## cubic Pt (platinum) (Fm-3m, No. 225), decohesion at a (111) layer of ruthenium atoms substituting for platinum, 3.72 Ru per nm² or 1 per 4 primitive cells of the plane, neutral cell, cut between atomic planes 2.27 Å apart
r²SCAN+rVV10 on r²SCAN geometries results
remark: not checked against measurements
rigid ΔW_sep per Ru atom (doped minus pure crystal): 0.62 eV
ideal cleavage strength (rigid separation, estimated at the opening where the r2SCAN stress peaks): 32.6 GPa
relative change in peak traction compared with the pure crystal, estimated at the r2SCAN peak opening: 9.2 %